Calculations on an Al atom (in C2H6AlCl; bonded to 2 C and Cl, and to 2 Si and 2 Ti of the surface) of reacted AlMe2Cl (inserted into a surface bond) on clean C54-TiSi2(001) (coverage 0.64 per nm²) with r2SCAN+rVV10 (remark: the thin slab distorts; the surface is metastable, as it has a lower form; other products may be lower) yield a longest Al–Ti(surf) bond length of 2.91 Å and a vertical position with respect to the top non-H surface atom prior to adsorption of 1.4 Å.

With r2SCAN ΔSCF on HSE06 geometries, we obtain for an O atom (bonded to 3 Hf at 1.97 to 2.22 Å; 1.9 Å into the orthorhombic HfO2 from the interface) in a stack of (100)-oriented orthorhombic HfO2 on amorphous Al2O3 (remark: atoms' shifts narrowly missed their lab check; one small model of the interface) an O 1s BE shift (vs. mean line inside orthorhombic HfO2) of -0.10 eV.

With HSE06, we obtain for Ir on Ga's site in wurtzite GaN in P63mc (net spin 0 μB at charge +2 and 1 μB at charge +1) a configuration coordinate displacement ΔQ for the +2/+1 transition of 1.64 amu^½ Å and a maximum ionic displacement between the +2 and +1 charge states of 0.13 Å.

Calculations on the gas-phase reaction In(NEt2)3 + H2S → In(NEt2)2(SH) + HNEt2 with transition-state theory on ωB97M(2)//ωB97M-V (remark: not checked against measurements; the reactants first form a complex; the barrier from the reactants' complex may be much higher) yield a common logarithm of the pseudo-unimolecular rate constant in s⁻¹ at 200 °C with the co-reactant at 100 Pa of 3.5, a common logarithm of the pseudo-unimolecular rate constant in s⁻¹ at 300 °C with the co-reactant at 100 Pa of 3.1 and a common logarithm of the pseudo-unimolecular rate constant in s⁻¹ at 400 °C with the co-reactant at 100 Pa of 2.8.

With ωB97M-V/SMD//B3LYP-D4, we obtain for the aqueous cleavage of the Si-H bond of Si(OSiH3)3-H (a cluster model of silicon's native oxide) by HF with HCl (3 further explicit waters, etchant at 1 mol/L, its parts already together, associative path) (remark: this method missed its lab check) a ΔG‡ component at 25 °C from the electronic energy in vacuum of 12.8 kJ/mol, a solvation part of ΔG_act (continuum model, T = 25 °C) of 11.9 kJ/mol, a ΔZPVE term in ΔG‡ (25 °C) of 5.8 kJ/mol, a thermal enthalpy correction to ΔG‡ (excluding ZPE) at 25 °C of 3.4 kJ/mol and an entropy correction (-TΔS) to the Gibbs activation energy at 25 °C of 52.0 kJ/mol.

Calculations on gas-phase silyl group transfer between Nb(CH3)3Cl2 and SiH4 producing Nb(SiH3)(CH3)3Cl and HCl with PW6B95-D3(BJ)//ωB97X-D3(BJ) (remark: not checked against measurements) yield a ΔH‡ (298 K, singlet path, vs. separated reactants) of 162.7 kJ/mol.

With LC-ωPBE-D3(BJ)/SMD//B3LYP-D4 with no outer waters, we obtain for the aqueous conversion of [Co(C2H3N4)(H2O)5]⁺ (octahedral, quartet, ligand bound by 1 ring N) to [Co(C2H4N4)(OH)(H2O)4]⁺ (octahedral, quartet, ligand bound by 1 ring N, protonated at ring N) (balanced by liquid water; ligand, in any protonation state: 3-amino-1,2,4-triazole) (remark: not checked against measurements) a standard-state Gibbs free energy change (25 °C) of 3.7 kJ/mol.

Calculations on Ta at the Hf position in monoclinic hafnium(IV) oxide (charge +1, atom: Hf with 7 O at 2.04 to 2.22 Å, 3.9 Å from the defect) with r2SCAN ΔSCF (remark: such values missed their lab check, which had only other elements; the frozen core may make Hf's shifts 10 to 20% too large) yield a Hf 4f XPS chemical shift relative to the defect-free host of 0.28 eV, an initial-state contribution to the Hf 4f core-level shift relative to the perfect crystal of 0.29 eV and a final-state term of the Hf 4f CLS (referenced to the defect-free bulk) of -0.01 eV.

With r²SCAN, we obtain for Ta at the (21-31) twin boundary in hcp Ru (one solute atom per 0.93 nm²) (remark: only its sign was checked against measurements; the host has moments that may be an artifact) a change in ideal work of separation per segregant atom, Rice-Wang thermodynamic model, segregant remaining at its as-fractured site (negative if embrittling) of 0.21 eV and an areal change in separation energy caused by the solute, with no solute rearrangement to other sites on the fracture surface of 0.04 J m⁻².

With ωB97X-D3(BJ), we obtain for gaseous TeO2⁻ (doublet, anion of: tellurium dioxide) a charge on the Te atom from Hirshfeld population analysis (HPA) of 0.13 e, a charge on each oxygen atom by Hirshfeld partitioning of -0.56 e, an integrated spin density on the Te atom (Hirshfeld partitioning) of 0.58 and a Hirshfeld atomic spin population of each O of 0.21.

Calculations on an O atom (bonded to 1 In, 1 Ga and 2 Zn at 1.80 to 2.29 Å) in amorphous InGaZnO4 of low density (5.53 g/cm³) (defect-free, quenched sample 1) with r2SCAN with semicore states (remark: such values missed their lab check; a learned potential made the glass; the sign means little, as η is near 1) yield a C_Q(¹⁷O) of 2.29 MHz.

With r²SCAN, we obtain for an O atom (bonded to 1 In and 2 Ga; 1.77 Å from the defect) at interstitial H (charge -1; as a hydroxyl; nearest metals Ga at 2.4 Å, In at 2.6 Å, Ga at 2.6 Å, In at 3.0 Å and Zn at 3.1 Å) in a-InGaZnO (In:Ga:Zn = 2:3:1) (remark: such values missed their lab check; a learned potential made the glass; metals trap two of the electrons, and in HSE06 such forms are almost never as stable as charge +1) a C_Q(¹⁷O) of -3.27 MHz and an EFG tensor asymmetry of 0.83.